Simulation summary

According to r2SCAN+rVV10, S/Ni(100) with 16.7 S atoms nm⁻² adsorbed on the originally clean surface (surface area of 0.96 nm² per cell) (remark: a rebuilt layer, which a real surface needn't reach; its electronic state is in doubt) has an average net charge from Bader analysis per added S atom coordinated by 7 Ni and located over 0.6 Å lower than at least one of them of -0.66 e and a mean bond length d_S–Ni of an added S atom bound to 7 Ni with at least one of them over 0.6 Å higher than itself of 2.235 Å. At the r2SCAN+rVV10 level, monolayer MoS2 with Cl_S substitutions at a density of 11.5 nm⁻² (surface area of 1.40 nm² per cell) shows an average Bader charge on added Cl atoms coordinated to 3 Mo of -0.59 e and a mean Cl-Mo bond length for added Cl bonded to 3 Mo of 2.510 Å. At the r2SCAN+rVV10 level, the previously adsorbate-free (-111) face of monoclinic-phase ZrO2 in which 6.8 oxygen atoms per nm² have been exchanged for sulfur (surface area of 1.33 nm² per cell) shows an average Bader charge on added S atoms coordinated to 3 Zr of -1.11 e and a mean S-Zr bond length for added S bonded to 3 Zr of 2.582 Å. According to r2SCAN+rVV10, AlN(10-10), with one F on each top Al and one H on each top N, after adsorbing 2.2 HF per nm² (surface area of 0.93 nm² per cell) (remark: a rebuilt layer, which a real surface needn't reach) has an average Bader charge on added F atoms coordinated to 2 Al of -0.94 e and a mean F-Al bond length for added F bonded to 2 Al of 1.810 Å. At the r2SCAN+rVV10 level, the reconstructed fluorinated monoclinic HfO2(-111) surface bearing F, after replacement of 1.5 O atoms per nm² with 2 F each (surface area of 1.31 nm² per cell) (remark: a rebuilt layer, which a real surface needn't reach) shows an average Bader charge on added F atoms coordinated to 2 Hf of -0.76 e and a mean F-Hf bond length for added F bonded to 2 Hf of 2.124 Å. At the r2SCAN+rVV10 level, NiAl(110) slab, initially bare, with O surface coverage of 13.0 atoms per square nanometre (surface area of 0.92 nm² per cell) (remark: a rebuilt layer, which a real surface needn't reach; r2SCAN+rVV10's magnetism here may be an artefact) shows an average net charge from Bader analysis per added O atom coordinated by 3 Al and located over 0.6 Å lower than at least one of them of -1.75 e and a mean bond length d_O–Al of an added O atom bound to 3 Al with at least one of them over 0.6 Å higher than itself of 1.805 Å. According to r2SCAN+rVV10, the β-Si3N4 (10-10) facet modified from the bare state by swapping out 2 N for 3 O at a coverage of 0.8 swaps per nm² (surface area of 1.32 nm² per cell) (remark: a rebuilt layer, which a real surface needn't reach) has an average Bader charge on added O atoms coordinated to 2 Si of -1.67 e and a mean O-Si bond length for added O bonded to 2 Si of 1.654 Å. According to r2SCAN+rVV10, hydroxylated wurtzite ZnO(0001) with 5.6 bridging OH per nm², after adsorbing 7.4 HF per nm² (surface area of 1.08 nm² per cell) (remark: a rebuilt layer, which a real surface needn't reach; the polar slab has an unscreened field) has an average Bader charge on added F atoms coordinated to 2 Zn of -0.79 e and a mean F-Zn bond length for added F bonded to 2 Zn of 2.092 Å. According to r2SCAN+rVV10, the dimer-reconstructed Si(100)-(2×1) surface, each dimer atom capped by one H, after uptake of 2.5 HF nm⁻² (surface area of 1.18 nm² per cell) (remark: a rebuilt layer, which a real surface needn't reach) has an average Bader charge on added F atoms coordinated to 1 Si of -0.88 e and a mean F-Si bond length for added F bonded to 1 Si of 1.589 Å. According to r2SCAN+rVV10, the hydroxylated (0001) surface of α-Al2O3, carrying 15.3 bridging OH per nm², with 4.4 HF per nm² adsorbed (surface area of 1.37 nm² per cell) (remark: a rebuilt layer, which a real surface needn't reach) has an average Bader charge on added H atoms coordinated to 1 O of 0.61 e and a mean H-O bond length for added H bonded to 1 O of 0.969 Å. According to r2SCAN+rVV10, NiSi(010) (Pnma, b < a and b < c) with 0.9 I atoms per nm² adsorbed on the clean surface (surface area of 1.13 nm² per cell) (remark: the starting surface has a lower form) has an average Bader charge on added I atoms coordinated to 1 Si of -0.53 e and a mean I-Si bond length for added I bonded to 1 Si of 2.508 Å. According to r2SCAN+rVV10, O/W(110) with 3.5 O atoms nm⁻² adsorbed on the originally clean surface (surface area of 0.85 nm² per cell) has an average Bader charge on added O atoms coordinated to 3 W of -1.18 e and a mean O-W bond length for added O bonded to 3 W of 2.061 Å. At the r2SCAN+rVV10 level, initially bare InP(110), after adsorbing 5.4 H per nm² (1.47 nm² cell) shows an average Bader charge on added H atoms coordinated to 1 P of -0.49 e and a mean H-P bond length for added H bonded to 1 P of 1.419 Å. According to r2SCAN+rVV10, F/Cu(111) with 6.1 F atoms nm⁻² adsorbed on the originally clean surface (surface area of 0.66 nm² per cell) has an average net Bader charge of F adatoms in fcc hollows, each bound to 3 Cu of -0.70 e and an avg. F-Cu bond length (fcc hollow, added F bonded to 3 Cu) of 2.050 Å. At the r2SCAN+rVV10 level, initially clean bixbyite In2O3(111) after adsorption of 5.1 HF/nm² (surface area of 1.78 nm² per cell) (remark: a rebuilt layer, which a real surface needn't reach) shows an average Bader charge on added H atoms coordinated to 1 O of 0.62 e and a mean H-O bond length for added H bonded to 1 O of 0.972 Å. At the r2SCAN+rVV10 level, RuAl(110) slab, initially bare, with Cl surface coverage of 4.0 atoms per square nanometre (surface area of 1.00 nm² per cell) (remark: r2SCAN+rVV10's magnetism here may be an artefact) shows a mean Bader charge (added Cl bonded to 1 Al and 2 Ru) of -0.67 e, a mean Cl-Ru bond length (added Cl bonded to 1 Al and 2 Ru) of 2.509 Å and a mean Cl-Al bond length (added Cl bonded to 1 Al and 2 Ru) of 2.365 Å. At the r2SCAN+rVV10 level, initially bare CoSi2(111), ending in a Si-Co-Si trilayer, after adsorbing 8.2 H per nm² (surface area of 1.10 nm² per cell) shows a mean Bader charge (added H bonded to 1 Co and 1 Si) of -0.45 e, a mean H-Co bond length (added H bonded to 1 Co and 1 Si) of 1.581 Å and a mean H-Si bond length (added H bonded to 1 Co and 1 Si) of 1.716 Å. At the r2SCAN+rVV10 level, Ge(111), H-capped at every top Ge atom, with I in place of 2.4 H per nm² (surface area of 1.25 nm² per cell) shows an average Bader charge on added I atoms coordinated to 1 Ge of -0.35 e and a mean I-Ge bond length for added I bonded to 1 Ge of 2.559 Å. According to r2SCAN+rVV10, bixbyite-type Y2O3(111) prehydroxylated with 3.1 OH/nm² in bridge sites, after uptake of 3.1 HF/nm² (surface area of 1.94 nm² per cell) (remark: a rebuilt layer, which a real surface needn't reach) has an average net charge from Bader analysis per added F atom coordinated by 4 Y and located over 0.6 Å lower than at least one of them of -0.84 e and a mean bond length d_F–Y of an added F atom bound to 4 Y with at least one of them over 0.6 Å higher than itself of 2.359 Å. According to r2SCAN+rVV10, a restructured amorphous SiO2 surface bearing OH groups following uptake of 2.8 HF per nm² (surface area of 1.45 nm² per cell) (remark: a rebuilt layer, which a real surface needn't reach; one patch of a glass that a learned potential made) has an average Bader charge on added H atoms coordinated to 1 O of 0.65 e and a mean H-O bond length for added H bonded to 1 O of 0.976 Å. According to r2SCAN+rVV10, Cl/Al(110) with 1.1 Cl atoms nm⁻² adsorbed on the originally clean surface (surface area of 0.90 nm² per cell) has an average Bader charge on added Cl atoms coordinated to 1 Al of -0.85 e and a mean Cl-Al bond length for added Cl bonded to 1 Al of 2.147 Å. At the r2SCAN+rVV10 level, H/Ir(111) with 23.6 H atoms nm⁻² adsorbed on the originally clean surface (surface area of 0.76 nm² per cell) shows an average Bader charge on added H atoms coordinated to 1 Ir of -0.05 e and a mean H-Ir bond length for added H bonded to 1 Ir of 1.580 Å. According to r2SCAN+rVV10, α-MoO3(010) (initially bare) at a coverage of 10.8 HF/nm² (surface area of 1.29 nm² per cell) (remark: a rebuilt layer, which a real surface needn't reach; the slab may be too thin) has an average Bader charge on added H atoms coordinated to 1 O of 0.66 e and a mean H-O bond length for added H bonded to 1 O of 0.991 Å. At the r2SCAN+rVV10 level, initially clean MgO(100) with 8.5 adsorbed HF molecules per nm² (surface area of 1.41 nm² per cell) (remark: a rebuilt layer, which a real surface needn't reach) shows an average Bader charge on added F atoms coordinated to 3 Mg of -0.91 e and a mean F-Mg bond length for added F bonded to 3 Mg of 2.000 Å.